DFT results

| crystal | symmetry | case | method | remark | result |
|---|---|---|---|---|---|
| rhombohedral La2FeZnO6 | R-3 | under 20 GPa | DFT-HSE06 | doubtful | calculated bandgap 3.04 eV |
| In2SSe2 | R-3m | - | HSE06+D3 | - | calculated bandgap 1.04 eV |
| WRu3Al2 | P4/mmm | +2% biaxial strain in the (100) plane | DFT-r2SCAN | - | volume per atom 14.1 Å3/atom |
| monoclinic Ga2ScAsS3 | Cm | - | DFT-r2SCAN | - | average of the 4 shortest interatomic distances from the Sc site 2.498 Å |
| rhombohedral Pb3SnSTe3 | R3m | uniaxial [0001] strain of -1% | DFT-HSE06 | - | calculated smallest valence-to-conduction band gap at the same k-point 0.773 eV; strain-induced change in total energy 0.293 meV per atom; uniaxial stress σ (positive in tension) -0.328 GPa |
| tetragonal YC2 | I4/mmm | +2% biaxial strain in the (001) plane | SOGGA | - | DOS within ~0.2 eV of E_F 0.253 states/eV per atom; avg. Fermi velocity v_F 9.432 10⁵ m/s; strain-induced change in total energy 8.640 meV per atom; avg. in-plane stress (+ = tension) 5.087 GPa |
| trigonal ScCu2GaO4 | P-3m1 | under 8 GPa | DFT (LDA) | - | calculated bandgap 1.27 eV |
| tetragonal Mg2ZnO3 | I4/mmm | uniaxial [001] strain of -0.8% | DFT-PBEsol | - | volume per atom 9.5 Å3/atom |
| orthorhombic Mo3RhAl4 | Cmmm | - | BEEF-vdW | - | E_form -0.32 eV per atom |
| rhombohedral Pb3HgSe2Te2 | R-3m | - | DFT-r2SCAN | - | m_e* 0.18 mₑ |
| cubic RuAu3 | Pm-3m | in the RuPt3 lattice | DFT-r2SCAN | without LO-TO splitting | highest-frequency Γ mode without LO–TO splitting 221 cm⁻¹ |
| monoclinic K2CdSnS4 | C2 | - | DFT-r2SCAN | - | m_e* 0.38 mₑ |